Calculated properties

trigonal Ir2Al3 (space group P-3m1), neutral aluminum antisite on the iridium site (Al_{Ir}), supercell of 45 atoms | DFT (r2SCAN) | density of states within about 0.4 eV of the Fermi level: 0.439 states/eV per atom